Q: What does SevenNet-l3i5+D3(BJ) (machine-learned potential) give for Na5FCl4 in #139?
A: The elastic constant C44 is 9.41 GPa, the Poisson's ratio (Hill average) is 0.297, the longitudinal speed of sound in a polycrystal is 4.532 km/s, the transverse speed of sound in a polycrystal is 2.436 km/s and the elastic Debye temperature is 289.2 K.

Q: What does DFT (PBEsol) give for CuV2O6 in #2 (biaxial ε∥ = -1.6%, (001) plane)?
A: The calculated band gap is 0.51 eV.

Task: estimate the PET-OMat-S (machine-learned potential) result for MgY2S3 in #164.
Answer: shear modulus (Hill average) 41.74 GPa, Young's modulus (Hill average) 106.8 GPa, elastic constant C11 128.4 GPa, elastic constant C12 52.77 GPa, elastic constant C13 59.00 GPa and elastic constant C33 126.0 GPa

Task: estimate the DFT-LDA result for orthorhombic antiperovskite Sr3SiO ([010]–[001] shear strain: +6.75%) (remark: doubtful: the gap is so narrow that the bands may be inverted).
Answer: electron effective mass 0.11 m_e

Q: What does DFT (PBEsol) give for ordered Ga0.4Al0.6P0.2As0.8 in #44?
A: The volume is 22.3 Å³/atom.

Task: estimate the HSE06+D3 result for C7H3ClN2O2 in #2 (biaxial ε∥ = +2.25%, (001) plane).
Answer: calculated smallest direct gap 3.900 eV, hole mass (harmonic mean over directions) 3.420 m_e, energy relative to the unstrained cell 0.348 meV/atom and mean in-plane stress, positive in tension 0.270 GPa

Task: estimate the DFT (PBEsol) result for ordered Si0.5Sn0.5 in #164 (uniaxially strained by +1% along [11-20]).
Answer: volume 27.0 Å³/atom

Task: estimate the DFT-LDA result for CaCoNiSn2 in #119.
Answer: elastic constant C13 83.22 GPa, elastic constant C33 135.6 GPa, elastic constant C44 15.25 GPa, largest spin moment on one atom 0.471 μB, magnetocrystalline anisotropy (positive for an easy axis) 0.011 meV/atom and magnetocrystalline anisotropy per volume (positive for an easy axis) 0.094 MJ/m³

Q: What does revM06 give for KNaBeGeBr6 in R3?
A: The calculated band gap is 6.13 eV.

Q: What does DFT (PBEsol) give for Mg2ZrVN4 in P2/m?
A: The density of states within about 0.2 eV of the Fermi level is 0.379 states/eV per atom.

Task: estimate the DFT (PBEsol) result for ordered Ga0.625Al0.375As in #160 (R3m atomic arrangement with 25% mixed pairs).
Answer: formation energy -0.36 eV/atom

Task: estimate the DFT-LDA result for ordered ZnSe0.625S0.125Te0.25 in #22 (remark: doubtful: it includes the strain energy of another functional's geometry).
Answer: formation energy -0.34 eV/atom